DFT results

Calculations on HfNa₂Pb₃S₆ (C2/m, #12) with r2SCAN yield an effective hole mass mh parallel to [101] of 0.22 mₑ, a hole effective mass along b of 0.58 mₑ and a hole effective mass at 2° from [10−1] of 0.59 mₑ.
With r2SCAN, we obtain for NiIr3 (P4/mmm) a heat of formation of 0.02 eV per atom.
With r2SCAN, we obtain for Li2CaTiO4 (I-42m) an electron effective mass in the ab plane of 5.8 mₑ and an electron effective mass me* along the c direction of 3.3 mₑ.
With r2SCAN, we obtain for As₁₂BaIr₄ (Im-3, #204) a reflectance at a wavelength of 450 nm of 47 %, a reflectance at a wavelength of 550 nm of 42 %, a reflectance at a wavelength of 633 nm of 38 % and a reflectance at a wavelength of 650 nm of 37 %.
Calculations on Ti3Ni (Pm-3n) with r2SCAN yield an elastic constant C11 of 231 GPa, an elastic constant C12 of 93.0 GPa and an elastic constant C44 of 26.6 GPa.
With r2SCAN, we obtain for AuPt₃Th₄ (Imm2, #44) an ε′(633 nm) of -5.6 and an imaginary part of the relative permittivity at 633 nm of 16.
Calculations on Ba₂Cl₈CsY (P2/m, #10) with r²SCAN+rVV10 yield an absolute value of eQV_zz/h at the barium nucleus of 43.5 MHz, a highest-frequency Ba NQR line of 23.0 MHz, a Vzz at the Y nucleus of 6.96 ×10²¹ V/m² and an Y quadrupolar asymmetry parameter ηQ of 0.46.
With r²SCAN + SOC, we obtain for Zn3(AsO4)2·4H2O (P-1) a spin splitting of the valence band of 0.00 meV, a k-linear spin-splitting coefficient of the valence band of 0.00 eV Å, a SOC-induced conduction-band spin splitting of 0.00 meV and a CB spin-splitting coefficient α of 0.00 eV Å.